DFT results

hexagonal AlCu intermetallic (space group #187), (11-20) facet, 9.7 Å slab
functional: LDA
DOS within ~0.2 eV of E_F: 0.293 states/eV per atom

tetragonal iron cobalt telluride FeCoTe2 (space group #115), 2D sheet, N = 3 layers
functional: r²SCAN
remark: doubtful
DOS within ~0.2 eV of E_F: 0.627 states/eV per atom

Ta, (110) film, about 9 Å thick, with Nb for the outermost Ta
functional: PBE
DOS within ~0.2 eV of E_F: 1.208 states/eV per atom

barium aluminum antimonide Ba2AlSb, film with its surfaces parallel to the (010) planes, slab thickness of about 10 Å, surface indexed in the ordered cell
functional: PBEsol
DOS within ~0.2 eV of E_F: 0.926 states/eV per atom

CaAlSi, (11-20) film, about 10 Å thick (on the ordered crystal's own axes), with Cd for the outermost Ca
functional: PBE+D4
DOS within ~0.2 eV of E_F: 0.464 states/eV per atom

cubic NiAg3 intermetallic (space group #221), (111) facet, 9.2 Å slab
functional: PBEsol
remark: doubtful
DOS within ~0.2 eV of E_F: 0.644 states/eV per atom

(010)-oriented orthorhombic Nb2CrCN2 surface (space group #44), 4.3 Å slab
functional: PBEsol
DOS within ~0.2 eV of E_F: 0.525 states/eV per atom
spin polarisation near the Fermi level: -4.76 %
largest on-site spin moment: 1.497 μB

cubic TiNi2Al intermetallic (space group #225)
functional: r²SCAN
DOS within ~0.2 eV of E_F: 0.829 states/eV per atom
average electron speed at the Fermi level: 3.216 10⁵ m/s